Computed values

Sb on Cd's site in zinc-blende CdTe (F-43m) (net spin 1 μB at charge +2 and 0 μB at charge +1) was studied in DD-r2SCAN (remark: such values missed their lab check), where its structural relaxation energy of the q = +2 state from the atomic positions of the q = +1 state equals 0.21 eV, its mean number of phonons emitted (Huang–Rhys factor) on relaxing in charge state +2 from the charge +1 geometry equals 16, its ħΩ (charge +2, +2/+1 configuration coordinate) equals 12 meV, its structural relaxation energy of the q = +1 state from the atomic positions of the q = +2 state equals 0.24 eV, its mean number of phonons emitted (Huang–Rhys factor) on relaxing in charge state +1 from the charge +2 geometry equals 17 and its ħΩ (charge +1, +2/+1 configuration coordinate) equals 13 meV.

A vacancy of Zn next to interstitial H in wurtzite ZnO (P63mc) (net spin 2 μB at charge +1 and 1 μB at charge 0) was studied in DD-r2SCAN (remark: such values missed their lab check), where its structural relaxation energy of the q = +1 state from the atomic positions of the q = 0 state equals 0.74 eV, its mean number of phonons emitted (Huang–Rhys factor) on relaxing in charge state +1 from the charge 0 geometry equals 25, its ħΩ (charge +1, +1/0 configuration coordinate) equals 24 meV, its structural relaxation energy of the q = 0 state from the atomic positions of the q = +1 state equals 0.99 eV, its mean number of phonons emitted (Huang–Rhys factor) on relaxing in charge state 0 from the charge +1 geometry equals 32 and its ħΩ (charge 0, +1/0 configuration coordinate) equals 27 meV.